{"compound": "InGaZnO₄ with an amorphous structure", "system": "O atom (neighbours Zn at 1.94 Å (which has 4 O), Zn at 1.95 Å (4 O), Zn at 2.06 Å (5 O), In at 2.51 Å (6 O); 3.32 Å from the defect) at an O vacancy (charge 0; the missing O was bonded to 2 In and 2 Zn; nearest metals In at 1.7 Å, Zn at 1.8 Å, In at 2.4 Å, Ga at 3.0 Å and Zn at 3.5 Å)", "method": "r²SCAN", "remark": "such values missed their lab check; a learned potential made the glass; includes a lasting rearrangement of the glass", "quadrupole coupling C_Q of ¹⁷O [MHz]": 3.97, "field-gradient asymmetry η": 0.16}
{"compound": "amorphous oxide of In and Ga in the atomic ratio 3:1", "system": "O atom (bonded to 4 In at 2.12 to 2.27 Å), quenched sample no. 4, free of defects", "method": "LAK on r2SCAN geometries", "remark": "such values missed their lab check; a learned potential made the glass", "quadrupole coupling C_Q of ¹⁷O [MHz]": 2.08}